DFT results

Hg₈Cd₇TiTe₈S₈ (space group P1)
functional: r2SCANh
crystallographic density D_x: 6.44 g/cc
formation energy ΔE_cp relative to the most competing phases: 133 meV per atom

Zr2Si (space group I4/mcm), (103) surface
functional: r2SCAN+rVV10
surface energy σ: 2.47 J m-2

gallium(III) telluride (space group Cc)
functional: HSE06+D3
V/N: 29.6 Å3/atom

Mg3MoO6 (space group R-3), ion: Cu, by: interstitial, directions: 1
functional: a learned potential (on structures that it relaxed and DFT didn't)
ML-potential diffusion barrier for interstitial copper along the most favourable path: 0.665 eV

anti-CdI2-type dititanium oxide
functional: r2SCAN
product of bulk resistivity and electron mean free path: 16.3 10⁻¹⁶ Ω m²
ρλ figure of merit along the optimum axis: 11.3 10⁻¹⁶ Ω m²
ρλ along the worst axis: 20.9 10⁻¹⁶ Ω m²
charge-current spin polarization P_j (majority spin positive): 0.00 %

barium hexathiohypodiphosphate (space group P2₁/c), neutral barium vacancy
functional: r2SCAN
vacancy-induced change in total magnetic moment: 0.00 μB

Ga₂SiS (space group I4̄2d)
functional: the study of doping limits (r2SCAN+rVV10, against HSE06's band edges)
CBM energy minus n-type Fermi-level pinning energy: 0.55 eV
p-type Fermi-level pinning energy above the valence-band maximum: 0.46 eV
higher of the two doping limits, each measured into the gap from its band edge: 0.55 eV

LaMnSi (space group P4/nmm)
functional: PBEsol
calculated bandgap: 0.00 eV

BaCdS₂ (space group Pnma)
functional: HSEsol
calculated direct band gap: 2.80 eV
crystallographic density D_x: 4.96 g/cc
formation energy ΔE_cp relative to the most competing phases: 21 meV per atom

AgTiO(PO4) (space group Pna21), (201) surface
functional: r2SCAN
remark: may be polar
surface energy σ: 0.73 J m-2

Mg₃HgTe₄ (space group P4̄3m), substitutional germanium on the tellurium site
functional: the study of a defect (r2SCAN+rVV10, against HSE06's band edges)
mid-gap defect formation energy in the most favourable chemical-potential limit: 3.06 eV

PbSBr (space group C2/m)
functional: r2SCAN+rVV10
remark: with spin-orbit coupling
formation energy ΔE_cp relative to the most competing phases: 31 meV per atom